{"compound": "MgCd4S2Te3", "space_group": "R3m", "system": "(11-20) surface, 4.4 Å film", "method": "r²SCAN", "ionisation energy [eV]": 5.95}